Computed values

Compound, Space group, Functional, Shear modulus (Hill average) [GPa], Young's modulus (Hill average) [GPa], Elastic constant C11 [GPa], Elastic constant C12 [GPa], Elastic constant C13 [GPa]
Al3NP2, P3m1, r2SCAN, 55.06, 141.2, 176.5, 69.59, 58.30